{"compound": "Ge3C", "space_group": "P3m1", "system": "neutral Ge vacancy (site 5 of 6), 32-atom cell", "method": "AM05", "near-Fermi-level density of states (DOS, window half-width ≈ 0.4 eV) [states/eV per atom]": 0.204}
{"compound": "ThCr2Si2-type SrCo₂P₂", "system": "(101) facet, 7.1 Å thick layer", "method": "WC", "near-Fermi-level density of states (DOS, window half-width ≈ 0.2 eV) [states/eV per atom]": 0.530}
{"compound": "InAlPSb", "space_group": "R3m", "system": "(112̄0) facet, 6.5 Å thick layer", "method": "GGA-PBE", "E_surf [J m⁻²]": 0.57}
{"compound": "LaTi₃Si₄", "space_group": "Pm", "method": "MS2", "remark": "doubtful: it includes the strain energy of another functional's geometry", "enthalpy of formation [eV/atom]": -0.45}